Simulation summary

zircon-type YAsO₄, (310)-oriented surface by DFT-r2SCAN => specific surface energy 0.88 J m-2
O32 Pb1 Zr15 (space group P1, No. 1), (-311)-oriented surface by DFT-r2SCAN => specific surface energy 1.34 J m-2
La1 Te4 Tl1 (space group P4/nbm, No. 125), (001)-oriented surface by r2SCAN+rVV10 (remark: may be polar) => specific surface energy 0.45 J m-2
La3 Tl1 (space group Pm-3m, No. 221), (211)-oriented surface by DFT-r2SCAN => specific surface energy 0.86 J m-2
Fe4Ga (space group I4/m), (121) surface by DFT-r2SCAN => specific surface energy 1.98 J m-2
B4 Ca1 (space group P4/mbm, No. 127), (110)-oriented surface by DFT-r2SCAN => specific surface energy 2.20 J m-2
Ni4 O8 Pb1 (space group P-1, No. 2), (011)-oriented surface by DFT-r2SCAN => specific surface energy 0.64 J m-2
FeAsS (space group P21/c), (100) surface, no spin by r2SCAN+rVV10 => specific surface energy 1.55 J m-2
Ag1 Ba1 Zn1 (space group P6₃/mmc, No. 194), (10-12)-oriented surface by DFT-r2SCAN => specific surface energy 0.52 J m-2
As1 P1 Sn1 Zn1 (space group I2₁2₁2₁, No. 24), (101)-oriented surface by DFT-r2SCAN => specific surface energy 0.71 J m-2
Ca23CuHf4O32 (space group Cm), (010) surface by DFT-r2SCAN (remark: perhaps lowered by a distortion) => specific surface energy 1.53 J m-2
Ge1 O4 Ti1 (space group P-42₁m, No. 113), (201)-oriented surface by r2SCAN+rVV10 => specific surface energy 1.33 J m-2
Cd4 S2 Se1 Te1 (space group I-42m, No. 121), (102)-oriented surface by r2SCAN+rVV10 => specific surface energy 0.46 J m-2
Co1 Ni7 Si8 (space group P-1, No. 2), (20-1)-oriented surface, NSP calculation by DFT-PBEsol => specific surface energy 2.20 J m-2
Hf2ZrFe9 (space group R-3m), (11-20) surface by DFT-r2SCAN => specific surface energy 2.53 J m-2
NaSr15Co8Nb8O48 (space group F-43m), (111) surface, no spin by r2SCAN+U => specific surface energy 1.77 J m-2